{"compound": "reaction Ru(acac)2(CO)2* → Ru(acac)2(CO)* + CO* on Ru(0001) precovered with 5.0 CH3 per nm²", "system": "1.59 nm² cell, acac: acetylacetonate", "method": "RPBE//rev-vdW-DF2", "remark": "any barrier to entering the layer is left out", "energy of the activated complex relative to the reactant in the gas phase [eV]": 2.56}
{"compound": "reaction Ir(hfac)(CO)2* → Ir(hfac)(CO)* + CO* on Ir(211) precovered with 5.5 CH3 per nm²", "system": "1.82 nm² cell, hfac: hexafluoroacetylacetonate", "method": "RPBE//rev-vdW-DF2", "remark": "the saddle has no imaginary mode on a rigid slab; the top lies below the separated reactants or products", "energy of the activated complex relative to the reactant in the gas phase [eV]": 0.94, "coverage-induced shift of the transition-state energy from its clean-surface value, both relative to the gas phase [eV]": 2.58}
{"compound": "the reaction CH3OH* → CH2OH* + H* on Mo(321) precovered with 6.3 Br per nm²", "system": "1.11 nm² cell", "method": "rev-vdW-DF2", "remark": "this method missed its lab check on clean surfaces' barriers; the layer rearranges into a higher form than its reference, and a lower one may exist; any barrier to entering the layer is left out", "energy of the activated complex relative to the reactant in the gas phase [eV]": 0.29}
{"compound": "reaction Rh(hfac)(CO)2* → Rh(hfac)(CO)* + CO* on Rh(211) precovered with 5.6 CO per nm²", "system": "1.78 nm² cell, hfac: hexafluoroacetylacetonate", "method": "RPBE//rev-vdW-DF2", "energy of the activated complex relative to the reactant in the gas phase [eV]": 2.01}